DFT results

According to DFT-r2SCAN, a neutral Sr vacancy in Sr2IrN2 in I4/mmm (25-atom cell) has a mean outward NN displacement Δr around the defect of 0.202 Å and a largest atomic shift in the host crystal of 0.251 Å.
At the DFT-r2SCAN level, the neutral indium vacancy (VIn) (site 4 of 5) in In5AlN5As in P3m1 (supercell size: 36 atoms) (remark: doubtful: a label or description may not fit the structure that was computed) shows a mean outward NN displacement Δr around the defect of 0.001 Å and a largest atomic shift in the host crystal of 3.331 Å.
According to DFT-r2SCAN, the neutral copper vacancy (VCu) in Pt7Cu2 in P-31m (supercell size: 27 atoms) has a mean outward NN displacement Δr around the defect of -0.025 Å and a largest atomic shift in the host crystal of 0.037 Å.
According to DFT-r2SCAN, the neutral calcium vacancy (VCa) (5-fold site) in Ca4ZnSn2 in R-3m (supercell size: 28 atoms) has a mean outward NN displacement Δr around the defect of -0.723 Å and a largest atomic shift in the host crystal of 3.199 Å.
According to DFT-r2SCAN, neutral antisite carbon on the silicon sublattice (CSi) in Sc3SiC in Pm-3m (supercell size: 35 atoms) has a mean outward NN displacement Δr around the defect of -0.022 Å and a largest atomic shift in the host crystal of 0.470 Å.
At the DFT-r2SCAN level, the neutral gallium vacancy (VGa) (site 2 of 3) in Ga2AlP3 in P-4m2 (supercell size: 48 atoms) shows a mean outward NN displacement Δr around the defect of 0.029 Å and a largest atomic shift in the host crystal of 0.092 Å.
According to DFT-r2SCAN, the neutral arsenic vacancy (VAs) (next to 3 Ga and 1 In) in In5Ga2P5As2 in Cm (supercell size: 42 atoms) has a mean outward NN displacement Δr around the defect of -0.153 Å and a largest atomic shift in the host crystal of 0.707 Å.
According to DFT-r2SCAN, the neutral gallium vacancy (VGa) (site 1 of 3) in GaBAs2 in P3m1 (supercell size: 48 atoms) has a mean outward NN displacement Δr around the defect of -0.238 Å and a largest atomic shift in the host crystal of 0.304 Å.